Simulation summary

| compound | space group | system | method | surface energy σ [J/m2] |
|---|---|---|---|---|
| Sc$_{3}$MgAg$_{4}$(12$\bar{3}$8) surface | R$\bar{3}$m, No. 166 | - | r2SCAN | 1.31 |
| Sc7As2Te2 | Imm2 | (051) surface | r2SCAN | 0.95 |